## Cl2Mg4NP (I-4m2)
PET-OMAD-S (machine-learned potential) results
lowest zone-center optical phonon frequency (negative if imaginary): -158.3 cm^-1

## KMgNdHg (F-43m)
PET-OMat-S (machine-learned potential) results
lowest zone-center optical phonon frequency (negative if imaginary): 49.79 cm^-1

## MgPbO2 (magnesium lead oxide) (P4/nmm), -1.6% [001] uniaxial strain
PBEsol results
lowest zone-center optical phonon frequency (negative if imaginary): -93.54 cm^-1
average ε∞: 4.504

## SrPd2As2 (strontium palladium arsenide) (I4/mmm)
r2SCAN results
lowest zone-center optical phonon frequency (negative if imaginary): 31.24 cm^-1